Calculated properties

HSE06-D3(BJ)//r²SCAN+rVV10 run on α-cristobalite SiO2(101) with 4.9 single silanols per nm², etch step (*NH)2(*O)SiF + HF(g) → (*NH)2SiF2 + *OH (HF breaking the Si-O back bond; NH in place of two of the site's O neighbours), 1.63 nm² cell (remark: r2SCAN+rVV10 missed its lab check on barriers) finished: activation barrier (from the adsorbed state) = 1.82 eV, transition-state energy (relative to the separated reactants) = 1.19 eV, reverse barrier = 1.23 eV
r²SCAN+rVV10 run on Si(111) with one H on each top Si atom, etch step (*Si)SiH2(OH) + HF(g) + H2O(g) → *SiH + H2O(g) + SiH2F(OH)(g) (HF breaking the last Si-Si back bond, with H2O as the proton's relay), in-plane supercell area: 1.15 nm2 (remark: this method missed its lab check on barriers) finished: activation barrier (from the adsorbed state) = 1.26 eV, transition-state energy (relative to the separated reactants) = 0.27 eV, reverse barrier (from the adsorbed products) = 1.95 eV